Simulation summary

compound; system; theory; remark; binding energy of the Pt 4f7/2 photoemission line (zero at the Fermi level, calibrated using one measured line) [eV]; ΔBE(Pt 4f7/2) vs. the substrate peak [eV]; initial-state contribution to the Pt 4f7/2 core-level shift relative to the substrate peak [eV]; Pt 4f7/2 final-state shift vs. the substrate line [eV]
clean (111) surface of platinum; "surface Pt atom (bonded to 9 Pt, and to C of the adsorbate; 0.1 Å above the adsorbate-free surface's top heavy atom; one of 3 alike) beside the adsorbed product of the step CCTBA → CO* + C11H10Co2O5* (CCTBA dissociates at its Co-C bond), surface coverage 0.94 nm⁻²"; r2SCAN ΔSCF on r2SCAN+rVV10 geometries; "its lab check passed, but had no case like this; the program warned about the relaxation's electronic state; the product may have lower forms"; 71.22; 0.16; -0.17; 0.33